Calculated properties

According to r²SCAN, alpha′-Ca(BH₄)₂ has an absolute value of eQV_zz/h at the boron nucleus of 0.116 MHz and a position of the highest-frequency peak in the boron NQR spectrum of 0.066 MHz.
At the r²SCAN level, V₂Mo (I4/mmm) shows an absolute value of eQV_zz/h at the molybdenum nucleus of 0.338 MHz and a position of the highest-frequency peak in the molybdenum NQR spectrum of 0.101 MHz.
According to r²SCAN+rVV10, CsCu₂Br₃ (Cmcm) has an absolute value of eQV_zz/h at the copper nucleus of 11.9 MHz and a position of the highest-frequency peak in the copper NQR spectrum of 6.18 MHz.
At the r²SCAN level, CuInZrSe₃ (Cmcm) shows an absolute value of eQV_zz/h at the indium nucleus of 23.8 MHz, a position of the highest-frequency peak in the indium NQR spectrum of 3.67 MHz, a V_zz(Zr) of 2.37 ×10²¹ V/m², an EFG asymmetry parameter η at the Zr site of 0.99, an absolute value of eQV_zz/h at the zirconium nucleus of 10.1 MHz and a position of the highest-frequency peak in the zirconium NQR spectrum of 2.68 MHz.
According to r²SCAN, La₄Mg (I4/m) has an absolute value of eQV_zz/h at the magnesium nucleus of 0.289 MHz and a position of the highest-frequency peak in the magnesium NQR spectrum of 0.087 MHz.
At the r²SCAN+rVV10 level, RbLiGaI₃ (P2₁/m) shows an absolute value of eQV_zz/h at the lithium nucleus of 0.038 MHz, a position of the highest-frequency peak in the lithium NQR spectrum of 0.021 MHz, a V_zz(Ga) of -0.93 ×10²¹ V/m², an EFG asymmetry parameter η at the Ga site of 0.34, an absolute value of eQV_zz/h at the gallium nucleus of 3.85 MHz and a position of the highest-frequency peak in the gallium NQR spectrum of 1.96 MHz.
According to r²SCAN+rVV10, Rb4NaCuO2Se (P4/mmm) has an absolute value of eQV_zz/h at the sodium nucleus of 11.5 MHz, a position of the highest-frequency peak in the sodium NQR spectrum of 5.77 MHz, a V_zz(Cu) of -10.3 ×10²¹ V/m², an EFG asymmetry parameter η at the Cu site of 0.00, an absolute value of eQV_zz/h at the copper nucleus of 54.7 MHz and a position of the highest-frequency peak in the copper NQR spectrum of 27.3 MHz.
At the r²SCAN level, LaCo₂Zn₃ (Pmma) shows an absolute value of eQV_zz/h at the cobalt nucleus of 34.1 MHz and a position of the highest-frequency peak in the cobalt NQR spectrum of 7.23 MHz.
According to r²SCAN+rVV10, PdSBrCl (P-1) has an absolute value of eQV_zz/h at the bromine nucleus of 619 MHz, a position of the highest-frequency peak in the bromine NQR spectrum of 310 MHz, a V_zz(Cl) of -11.4 ×10²¹ V/m², an EFG asymmetry parameter η at the Cl site of 0.43, an absolute value of eQV_zz/h at the chlorine nucleus of 22.6 MHz and a position of the highest-frequency peak in the chlorine NQR spectrum of 11.6 MHz.
At the r²SCAN+U+rVV10 level, CsCrVI₆ (P312) shows an absolute value of eQV_zz/h at the chromium nucleus of 0.942 MHz, a position of the highest-frequency peak in the chromium NQR spectrum of 0.471 MHz, a V_zz(V) of 0.30 ×10²¹ V/m², an EFG asymmetry parameter η at the V site of 0.00, an absolute value of eQV_zz/h at the vanadium nucleus of 0.379 MHz and a position of the highest-frequency peak in the vanadium NQR spectrum of 0.081 MHz.
At the r²SCAN level, BaPdSn₆ (P4/mmm) shows an absolute value of eQV_zz/h at the palladium nucleus of 10.4 MHz and a position of the highest-frequency peak in the palladium NQR spectrum of 3.11 MHz.
According to r²SCAN+rVV10, C₁₂H₁₄Cl₂N₂ (Pnnm) has an absolute value of eQV_zz/h at the chlorine nucleus of 2.84 MHz and a position of the highest-frequency peak in the chlorine NQR spectrum of 1.44 MHz.
According to r²SCAN, Ti2VC3 (Immm) has an absolute value of eQV_zz/h at the vanadium nucleus of 1.47 MHz and a position of the highest-frequency peak in the vanadium NQR spectrum of 0.313 MHz.
According to r²SCAN, MgZrPd₂Cu₂Al₂ (P-4m2) has an absolute value of eQV_zz/h at the zirconium nucleus of 13.0 MHz, a position of the highest-frequency peak in the zirconium NQR spectrum of 3.90 MHz, a V_zz(Pd) of -1.31 ×10²¹ V/m², an EFG asymmetry parameter η at the Pd site of 0.21, an absolute value of eQV_zz/h at the palladium nucleus of 20.8 MHz and a position of the highest-frequency peak in the palladium NQR spectrum of 6.20 MHz.
According to r²SCAN, KOH (Cmc2₁) has an absolute value of eQV_zz/h at the oxygen nucleus of 7.49 MHz, a position of the highest-frequency peak in the oxygen NQR spectrum of 2.25 MHz, a V_zz(H) of 3.90 ×10²¹ V/m², an EFG asymmetry parameter η at the H site of 0.00, an absolute value of eQV_zz/h at the hydrogen nucleus of 0.269 MHz and a position of the highest-frequency peak in the hydrogen NQR spectrum of 0.202 MHz.
At the r²SCAN level, CaPdZn2Ga (Imm2) shows an absolute value of eQV_zz/h at the palladium nucleus of 56.5 MHz, a position of the highest-frequency peak in the palladium NQR spectrum of 16.8 MHz, a V_zz(Ga) of -1.55 ×10²¹ V/m², an EFG asymmetry parameter η at the Ga site of 0.87, an absolute value of eQV_zz/h at the gallium nucleus of 6.41 MHz and a position of the highest-frequency peak in the gallium NQR spectrum of 3.58 MHz.
According to r²SCAN, BaCu (Pnma) has an absolute value of eQV_zz/h at the copper nucleus of 24.2 MHz and a position of the highest-frequency peak in the copper NQR spectrum of 13.2 MHz.
According to r²SCAN, LiNbTe₃O₁₂ (P2) has an absolute value of eQV_zz/h at the niobium nucleus of 12.7 MHz and a position of the highest-frequency peak in the niobium NQR spectrum of 2.01 MHz.
According to r²SCAN+U, Rb₂NaMnO₄ (P2₁/m) has an absolute value of eQV_zz/h at the manganese nucleus of 3.12 MHz and a position of the highest-frequency peak in the manganese NQR spectrum of 0.835 MHz.
At the r²SCAN+U level, Ba3MnNb2O9 (P-3m1) shows an absolute value of eQV_zz/h at the niobium nucleus of 8.15 MHz and a position of the highest-frequency peak in the niobium NQR spectrum of 1.36 MHz.
At the r²SCAN level, K₄CdZnGe₂ (C2/m) shows an absolute value of eQV_zz/h at the germanium nucleus of 14.6 MHz and a position of the highest-frequency peak in the germanium NQR spectrum of 2.39 MHz.
At the r²SCAN level, RbLaO₂ (R-3m) shows an absolute value of eQV_zz/h at the lanthanum nucleus of 96.8 MHz, a position of the highest-frequency peak in the lanthanum NQR spectrum of 20.7 MHz, a V_zz(O) of 1.03 ×10²¹ V/m², an EFG asymmetry parameter η at the O site of 0.00, an absolute value of eQV_zz/h at the oxygen nucleus of 0.639 MHz and a position of the highest-frequency peak in the oxygen NQR spectrum of 0.192 MHz.
According to r²SCAN, CsSr₂BiO₅ (Immm) has an absolute value of eQV_zz/h at the strontium nucleus of 33.0 MHz, a position of the highest-frequency peak in the strontium NQR spectrum of 5.49 MHz, a V_zz(Bi) of 32.1 ×10²¹ V/m², an EFG asymmetry parameter η at the Bi site of 0.57, an absolute value of eQV_zz/h at the bismuth nucleus of 328 MHz and a position of the highest-frequency peak in the bismuth NQR spectrum of 53.2 MHz.
At the r²SCAN level, BaLa₂Ru (Pmmn) shows an absolute value of eQV_zz/h at the ruthenium nucleus of 83.6 MHz and a position of the highest-frequency peak in the ruthenium NQR spectrum of 24.1 MHz.